Calculations on ScTiIrGa [P4mm] with DFT (LDA) yield an E_form of -0.75 eV per atom. With optPBE-vdW, we obtain for AlP3 [R-3m] (remark: without LO-TO splitting) a top zone-centre optical mode of 407 cm⁻¹. With hybrid DFT (HSE06), we obtain for MgCdSTe [P3m1] (+1% uniaxial strain along [0001], other dimensions held) a nearest-neighbor distance averaged over all atoms of 2.569 Å, a shortest S nearest-neighbour distance of 2.449 Å and a first-shell S bond distance (max.) of 2.630 Å. With DFT (PBEsol), we obtain for anatase-type ZrO2 [I4_1/amd] a structural energy difference relative to the P21/c form of 52.02 meV atom⁻¹.